Computed values

When a Zn atom (bonded to 4 O at 1.91 to 2.04 Å) in low-density amorphous InGaZnO₄ (5.24 g/cm³) (melt-quench model no. 5, without defects) is calculated with r2SCAN with semicore states (remark: such values missed their lab check; a learned potential made the glass), the quadrupole coupling C_Q of ⁶⁷Zn is 25.4 MHz.